Simulation summary

1. non-crystalline InGaZnO4, Zn atom (bonded to 5 O; to 6 O without the defect; 3.25 Å from the defect) at interstitial H (charge +1; as a hydroxyl; nearest metals Ga at 2.4 Å, In at 2.6 Å, Ga at 2.8 Å, Ga at 2.9 Å and Zn at 3.0 Å): LAK on r²SCAN geometries (remark: such values missed their lab check; a learned potential made the glass; includes a lasting rearrangement of the glass) zinc-67 quadrupolar coupling C_Q 20.4 MHz